First-principles data

MgO(111) (hydroxylated, initial bridging OH: 13.1 nm⁻², OH replaced by Cl: 9.8 nm⁻²), 0.92 nm² slab cell by r2SCAN+rVV10 (remark: a rebuilt layer, which a real surface needn't reach) => E_LUMO − E_vac for the upper half of the slab -2.09 eV